compound  space group  case  method  surface energy per unit area [J/m2]
monoclinic BaSrRh4Ge4  C2/m  (0 1 0) face, film 6.3 angstroms in thickness  MACE-MPA-0 (machine-learned potential)  1.10